{"formula": "C* on Mo(110) at an acac* precoverage of 2.3 nm⁻²", "case": "1.75 nm² cell, acac: acetylacetonate", "xc": "RPBE//rev-vdW-DF2", "remark": "the same calculation in rev-vdW-DF2 missed its lab check on clean surfaces; the layer has a lower arrangement that the search missed; the clean surface's cell may differ in width", "change in adsorption energy relative to the clean surface (positive = weaker binding) [eV]": -0.10}